Task: estimate the r²SCAN result for the Sn$_\text{Hf}$-In$_\text{Hf}$ associate in m-HfO$_{2}$ (q = -1) (remark: such values missed their lab check, which had only other elements).
Answer: hafnium 4f initial-state core-level shift (CLS) in binding energy with respect to the pristine crystal, for the one atom with the lower value among 2 inequivalent types 4.0 Å from the center of the defect -0.29 eV, initial-state chemical shift of the hafnium 4f binding energy, referenced to the perfect lattice, for the atom with the higher value of 2 distinct kinds lying 4.0 Å from the centre of the defect -0.21 eV, initial-state Hf 4f core-level binding energy shift relative to the pristine crystal for an atom 4.7 Å from the defect center -0.28 eV and initial-state Hf 4f core-level binding energy shift relative to the pristine crystal for an atom 5.1 Å from the defect center -0.29 eV